Computed values

HSE06 predicts that an As dangling bond (backed by two Ga and one As) with O in place of the As near the interface of Al2O3 on As-terminated GaAs(001) (1.2 Å into the GaAs from interface 2, the lower As-terminated (001) face of GaAs against Al2O3) (remark: one site in one model; the defect moves or rebonds away from this site; this method missed its lab check) has an Et − Ev (+1/-1), GaAs of 0.26 eV.